First-principles data

formula & case & method & result \\
\hline
bare Cr2O3(01-12) & top Cr atom (originally bonded to 5 O) carrying 1 acac (the surface has 1 H on its O atoms), 1.32 nm² cell & r²SCAN+rVV10 & q_Bader(Cr) 1.87 e; Σq_Bader over the ligands -0.67 e; outward movement of the Cr atom 0.10 Å; bond length from the Cr atom to its nearest bonded surface atom 1.90 Å; remaining back-bond count of the Cr atom to the surface 5 \\
monoclinic hafnia & substitutional Cr impurity at the Hf site (Cr_Hf) & DFT-r2SCAN & net atomic charge of Cr from Bader analysis, defect charge state +2 2.27 e; net atomic charge of Cr from Bader analysis, defect charge state +1 2.18 e; net atomic charge of Cr from Bader analysis, defect charge state 0 2.06 e; net atomic charge of Cr from Bader analysis, defect charge state -1 1.88 e; net atomic charge of Cr from Bader analysis, defect charge state -2 1.48 e \\